{"compound": "diamond cubic silicon", "system": "Sn-F pair (Sn_Si–F_i), charge 0, spin 1/2, about Cs symmetry, nucleus: Si with 4 Si at 2.33 to 2.36 Å, 5.42 Å from the atom with the most spin, mean of 2 alike", "method": "DD-PBE0 on HSE06 geometries", "remark": "this charge is never the stable one; probably depends on the cell's size; the isotropic part lacks core polarization", "isotropic ²⁹Si hyperfine coupling a [MHz]": -35.5, "axial ²⁹Si hyperfine coupling b (A∥ = a + 2b) [MHz]": -1.58}